Simulation summary

AM05 predicts that Ga5N3Se3 (Pmm2) has a calculated band gap of 0.00 eV.
DFT-PBEsol gives V₄Mo₅ (#12) a bulk modulus of 246 GPa.
r2SCAN+D3(BJ)-ATM predicts that V_Se× (next to 2 Ag and 2 Sn) in Ag₂SnSe₃ (#8) (36-atom cell, from the pure elements) has a formation energy of 1.81 eV.
DFT-r2SCAN predicts that Hf₃Cr₃As₂P (#174) has a density of 10.76 g/cm³, a mean distance to the nearest neighbour of 2.521 Å, a lattice constant a of 6.726 Å, a lattice constant c of 3.436 Å, a mean distance from P to its 6 nearest neighbours of 2.572 Å and a mean distance from As to its 6 nearest neighbours of 2.536 Å.
DFT-r2SCAN gives a (110) slab of TiVRuSn (#216) (6.7 Å film) a surface energy of 1.97 J/m2.
PBEsol+D3 predicts that the (110) surface of BeH2 (I-42d) (11.1 Å film) has an ionization potential of 7.33 eV.
DFT-r2SCAN predicts that a (010) slab of PbCdOCl₂ (#14) (6.0 Å film) has an electron affinity of 3.32 eV.
vdW-DF-C09 predicts that a (110) slab of AgCu₂ (#139) (5.7 Å film) has a calculated band gap of 0.00 eV.
DFT-HSE06 predicts that a (101) slab of TiVZn₄ (#123) (10.6 Å film) has a work function of 4.31 eV.
DFT-HSE06 gives the (100) surface of Ga2BN3 (Imm2) (4.4 Å film) a calculated smallest direct gap of 2.355 eV.
DFT-HSE06 predicts that V_Th× in BaThP₂O₈ (#15) (48-atom cell) has a calculated widest gap near the Fermi level of 5.588 eV, a calculated gap between filled and empty levels of 0.981 eV, a net spin moment of the cell of 4 μB and a largest spin moment on one atom of 0.583 μB.
r2SCAN+SOC gives Cu2SiTe4 (I-42m) a density of states within about 0.4 eV of the Fermi level of 0.574 states/eV per atom.
PET-MAD-S 1.6 (machine-learned potential) gives Cd₄HgS₃Se₂ (#44) a volume of 26.9 Å³/atom.
SOGGA predicts that a (100) slab of NpNi₂Ge₂ (#139) (6.0 Å film) (remark: not the ground state) has a density of states within about 0.2 eV of the Fermi level of 1.978 states/eV per atom, a spin polarisation near the Fermi level of 67.33 % and a largest spin moment on one atom of 3.977 μB.
DFT-r2SCAN gives a (010) slab of Pd₂NiTe₄ (#12) (10.2 Å film) a density of states within about 0.2 eV of the Fermi level of 0.588 states/eV per atom.
r2SCAN+rVV10 gives TiMo₃ (#65) (remark: doubtful: the average over energy may be far from the value at the Fermi level itself, and can even change the other way) a density of states within about 0.4 eV of the Fermi level of 0.807 states/eV per atom.